Computed values

When a neutral Al-on-Pt antisite in TiPtCuAl [F-43m] (32-atom cell, from the pure elements) is calculated with vdW-DF3-opt1 (remark: doubtful: it includes the strain energy of another functional's geometry), the formation energy is 2.3 eV.
We ran SevenNet-0 (machine-learned potential) on a (100)-oriented surface of AgCuTl2Cl6 [No. 139] (film thickness 10.3 Å) and found that its surface energy is 0.1 J/m2.